According to optB88-vdW, Ag$_2$SeI$_4$ (I4/m) has a formation energy per atom of -0.39 eV/atom.

At the DFT-PBEsol level, SrC$_6$ (R-3m) shows a formation energy per atom of -0.12 eV/atom.

According to DFT (LDA), Sc$_2$GeSe$_4$ (R-3m) has a formation energy per atom of -0.65 eV/atom.

At the DFT-PBEsol level, MgZrSb (P4/nmm) shows a formation energy per atom of -0.59 eV/atom.

At the DFT-PBEsol level, MgCdZnS$_3$ (P1) shows a formation energy per atom of -0.96 eV/atom.

According to DFT (r2SCAN), Pb6CdTe7 (I4/mmm) has a formation energy per atom of -0.48 eV/atom.

According to MACE-MPA-0 (machine-learned potential), TiRh3 (P63/mmc) has a formation energy per atom of -0.61 eV/atom.

According to DFT-PBEsol, Li$_3$Rh$_6$Si$_2$Ge (Immm) has a formation energy per atom of -0.80 eV/atom.

At the DFT-PBEsol level, Hg$_2$Cd$_4$S$_3$Se$_3$ (P3m1) shows a formation energy per atom of -0.46 eV/atom.

At the r2SCAN+D3(BJ) level, Al$_2$HfO$_5$ (Cmcm) shows a formation energy per atom of -3.43 eV/atom.

According to DFT-PBEsol, InCdF$_3$ (Pm-3m) has a formation energy per atom of -1.87 eV/atom.

According to r2SCAN+SOC, Zr$_3$NbCN$_3$ (Amm2) has a formation energy per atom of -1.57 eV/atom.

According to DFT-PBEsol, Cu$_3$TaSe$_2$STe (Cm) has a formation energy per atom of -0.46 eV/atom.

As measured, WOF4 (C2/m) has a formation enthalpy of -1407 kJ/mol (298 K). At the vdW-DF2 level, WOF4 (I4) shows a formation energy per atom of -2.83 eV/atom.

At the DFT (LDA) level, Rb2Na2SeTe (P4mm) shows a formation energy per atom of -1.17 eV/atom.

At the hybrid DFT (HSE06) level, PdAuCuZn (Pmmm) (remark: doubtful: it includes the strain energy of another functional's geometry) shows a formation energy per atom of -0.39 eV/atom.

At the SCAN level, CaLaSi$_2$ (Amm2) shows a formation energy per atom of -0.68 eV/atom.

According to hybrid DFT (HSE06), zircon-type ScVO4 (I41/amd) (remark: doubtful: it includes the strain energy of another functional's geometry) has a formation energy per atom of -3.02 eV/atom.

According to DFT (r2SCAN), ScIr$_2$Al$_3$ (P6/mmm) has a formation energy per atom of -0.85 eV/atom.

At the PET-MAD-S 1.6 (machine-learned potential) level, PbSn$_2$ZnTe$_4$ (C2/m) shows a formation energy per atom of -0.31 eV/atom.

At the hybrid DFT (HSE06) level, VTi3Si2Ge2 (Pmmm) (remark: doubtful: it includes the strain energy of another functional's geometry) shows a formation energy per atom of -0.46 eV/atom.

According to LAK, Zn$_2$HfO$_4$ (Pbam) (remark: doubtful: it includes the strain energy of another functional's geometry) has a formation energy per atom of -2.63 eV/atom.

According to DFT (r2SCAN), AgHg2InSe3S (Cm) has a formation energy per atom of -0.40 eV/atom.

At the hybrid DFT (HSE06) level, BaAgO$_4$ (P-1) shows a formation energy per atom of -0.79 eV/atom.

According to PET-MAD-S 1.6+D3(BJ) (machine-learned potential), MgHgGe$_2$P$_4$ (I-4) has a formation energy per atom of -0.20 eV/atom.

At the DFT-PBEsol level, Al$_5$N$_2$PAs$_2$ (R3m) shows a formation energy per atom of -0.51 eV/atom.

According to DFT (r2SCAN), In$_2$Y$_6$Ga$_3$Si (I4mm) has a formation energy per atom of -0.62 eV/atom.

According to DFT (LDA), AgCu (P6$_3$/mmc) has a formation energy per atom of 0.38 eV/atom.

According to r2SCAN+D3(BJ), NaAuH$_2$ (R-3m) has a formation energy per atom of -0.22 eV/atom.

At the hybrid DFT (HSE06) level, LiAgBiAsO$_6$ (R3) shows a formation energy per atom of -1.01 eV/atom.

At the hybrid DFT (HSE06) level, BaSbO$_3$ (R3) shows a formation energy per atom of -1.92 eV/atom.

According to r2SCAN+rVV10, AgH$_4$WNS$_4$ (I-4) (remark: doubtful: it includes the strain energy of another functional's geometry) has a formation energy per atom of -0.48 eV/atom.